Formula	Symmetry	System	Method	Remark	Result
ordered Sc0.75Al0.25N	C2/m, No. 12	+0.75% biaxial strain parallel to (001)	B3LYP	-	calculated band gap 1.78 eV
Ta2WSi6	C222	-	PBEsol	-	volume 14.0 Å³/atom
Nb3Te2	I4/mmm	-1% biaxial strain in the (001) plane	r2SCAN+D3(BJ)	-	volume 22.0 Å³/atom
TiTaCr4	F-43m	+1% biaxial strain in the (110) plane	r2SCAN	-	density 8.910 g/cm³; mean distance to the nearest neighbour 2.555 Å; shortest distance from Ti to its first shell of neighbours 2.829 Å; longest distance from Ti to its first shell of neighbours 2.996 Å; strain normal to the (110) plane -0.940 %
HfPdCoSi2	I-4m2	-	PET-OMat-S (machine-learned potential)	-	volume 14.6 Å³/atom
Ga3N2As	P3m1, No. 156	+2% biaxial strain parallel to (10-10)	HSEsol	doubtful	energy relative to the unstrained cell 9.616 meV/atom
RhIrAl2	Fm-3m, No. 225	-	r2SCAN+rVV10	-	calculated band gap 0.00 eV
GdNbO4	P2/c	-	PBEsol	-	volume 12.4 Å³/atom
InAlTe3	Cmc21, No. 36	-	SevenNet-l3i5+D3(BJ) (machine-learned potential)	without LO-TO splitting	highest zone-center phonon frequency 327 cm-1
Ta2WV	P4/mmm	-	PBEsol	-	volume 16.0 Å³/atom
TiTaMo6	Amm2	-	LDA (VWN)	-	density of states within about 0.2 eV of the Fermi level 0.537 states/eV per atom
Ag3CuAl4	P4/mmm, No. 123	-	HSE06	-	lowest optical phonon at the zone centre (negative if imaginary) 28.41 cm⁻¹